| compound | system | functional | remark | result |
|---|---|---|---|---|
| amorphous Ni61Au22B17 | - | r2SCAN | a learned potential made the glass; the alloy has partly unmixed; this method failed its lab check | combined electronic and vibrational thermal conductivity at 100 K 3.17 W/(m K); combined electronic and vibrational thermal conductivity at 150 K 4.60 W/(m K); combined electronic and vibrational thermal conductivity at 200 K 6.01 W/(m K); combined electronic and vibrational thermal conductivity at 250 K 7.41 W/(m K); combined electronic and vibrational thermal conductivity at 400 K 11.6 W/(m K); combined electronic and vibrational thermal conductivity at 500 K 14.4 W/(m K) |
| SiAlON glass (26.8 at.% Si, 8.5 at.% Al, 61.5 at.% O and 3.2 at.% N) | - | r²SCAN+rVV10 | a learned potential made the glass | Cahill-Pohl minimum thermal conductivity at 300 K 1.1 W/(m K); κ_min (Cahill-Pohl, high-T limit) 1.3 W/(m K); P-wave velocity VP 6.39 km s⁻¹; S-wave velocity 3.79 km s⁻¹ |
| SiTaON glass (30.7 at.% Si, 5.9 at.% Ta, 38 at.% O and 25.4 at.% N) | - | a learned potential | - | density (d) 3.631 g/cm^3; number density of atoms 75.727 atoms/nm³; average coordination number of the cations 4.174 |
| Se-Ge-S glass (33 at.% Ge and 30 at.% S, balance Se) | - | r²SCAN+rVV10 | a learned potential made the glass | volumetric mass density 3.52 g/cm^3 |
| hafnium aluminum zirconium oxide glass (Al/(Hf+Al+Zr) = 0.32, Zr/(Hf+Al+Zr) = 0.16) | - | r²SCAN+rVV10 | a learned potential made the glass | volumetric mass density 7.11 g/cm^3 |
| Si2N2O glass | P substitutional on O (P_O), site-to-site average | HSE06 | this method failed its lab check in oxides; a learned potential made the glass | effective correlation energy U for charge state 0 0.41 eV |
| SiLaON glass (28.4 at.% Si, 10.5 at.% La, 37.8 at.% O and 23.2 at.% N) | - | a learned potential | - | density (d) 3.902 g/cm^3; number density of atoms 73.642 atoms/nm³; average coordination number of the cations 4.851 |
| zinc tin gallium oxide glass (Sn/(Zn+Sn+Ga) = 0.3, Ga/(Zn+Sn+Ga) = 0.15) | - | r²SCAN with HSE06's shift | a learned potential made the glass | refractive index (633 nm) 2.043 |
| Se-Te-As glass (40 at.% Te and 9 at.% As, balance Se) | - | r²SCAN+rVV10 | a learned potential made the glass | isochoric specific heat capacity from harmonic phonons at 500 K 0.251 J/g·K; isochoric specific heat capacity from harmonic phonons at 600 K 0.252 J/g·K |
| amorphous Hf52Al31Si17 oxide | - | r²SCAN+rVV10 | a learned potential made the glass | volumetric mass density 6.66 g/cm^3 |
| Te-Se-Ge glass (36 at.% Se and 24 at.% Ge, balance Te) | - | r²SCAN+rVV10 | a learned potential made the glass | isochoric specific heat capacity from harmonic phonons at 500 K 0.253 J/g·K; isochoric specific heat capacity from harmonic phonons at 600 K 0.254 J/g·K |
| indium silicon oxide glass (In0.93Si0.07O1.535) | - | r²SCAN+rVV10 | a learned potential made the glass | volumetric mass density 6.58 g/cm^3 |